ZnO, Cu–S defect pair (Cu_Zn–S_O), charge +2, C1 symmetry, local vibrational mode: the 3rd highest of 3 found about its light atoms, mostly of atoms other than the defect's S, in a phonon gap by r2SCAN (remark: its lab check passed, but had no case like this) => isotope shift of the harmonic wavenumber (³⁴S in place of ³²S at the defect's S) -0.8 cm-1, isotope shift of the harmonic wavenumber (¹⁸O in place of ¹⁶O at an O 1.66 Å from the defect's S) -9.1 cm-1
GaAs, Mg–N defect pair (Mg_Ga–N_As), charge -1, C3v symmetry, local vibrational mode: the 3rd highest of 3 by r2SCAN => isotope shift of the harmonic wavenumber (¹⁵N in place of ¹⁴N at the defect's N) -0.6 cm-1, isotope shift of the harmonic wavenumber (²⁶Mg in place of ²⁴Mg at the defect's Mg) -6.0 cm-1
AlN, Li–Si defect pair (Li_Al–Si_Al), charge 0, C1 symmetry, local vibrational mode: the 2nd highest of 2, mainly a stretch of N-Li, in a phonon gap by r2SCAN (remark: its lab check passed, but had no case like this) => isotope shift of the harmonic wavenumber (¹⁵N in place of ¹⁴N at an N 1.95 Å from the defect's Li) -4.8 cm-1
Ge, N–F defect pair (N_Ge–F_i), at the measured lattice, charge 0, C1 but nearly Cs symmetry, local vibrational mode: the highest of 4, mainly a stretch of Ge-F by r2SCAN (remark: the structure may be metastable in r2SCAN) => isotope shift of the harmonic wavenumber (¹⁵N in place of ¹⁴N at the defect's N) -2.0 cm-1
baddeleyite (ZrO2), Cl–O defect pair (Cl_O–O_i), charge +1, at a 3-fold site of O, C1 symmetry, local vibrational mode: the only one, mainly a stretch of O-O by r2SCAN (remark: its lab check passed, but had no case like this) => isotope shift of the harmonic wavenumber (¹⁸O in place of ¹⁶O at the defect's O) -24.6 cm-1, isotope shift of the harmonic wavenumber (¹⁸O in place of ¹⁶O at an O 1.48 Å from the defect's O) -25.0 cm-1
InP, Mg–Si defect pair (Mg_In–Si_In), charge 0, Cs symmetry, local vibrational mode: the 7th highest of 12 found about its light atoms, mostly of atoms other than the defect's Si and Mg, in a phonon gap by r2SCAN (remark: its lab check passed, but had no case like this; further local modes may be missing) => isotope shift of the harmonic wavenumber (²⁶Mg in place of ²⁴Mg at the defect's Mg) -0.5 cm-1
AlAs, O–O defect pair (O_As–O_As), charge +2, C2v symmetry, local vibrational mode: the 10th highest of 10 found about its light atoms, in a phonon gap by r2SCAN (remark: its lab check passed, but had no case like this; further local modes may be missing) => isotope shift of the harmonic wavenumber (¹⁸O in place of ¹⁶O at both of the defect's O) -1.7 cm-1
ZnTe, Cl–H defect pair (Cl_Te–H_i), charge 0, C2v symmetry, local vibrational mode: the 2nd highest of 4, a bend or wag of H across its bonds to Zn and Zn by r2SCAN => isotope shift of the harmonic wavenumber (D in place of the defect's H) -199.4 cm-1, harmonic H/D wavenumber ratio (D in place of the defect's H) 1.397, isotope shift of the harmonic wavenumber (³⁷Cl in place of ³⁵Cl at the defect's Cl) -0.4 cm-1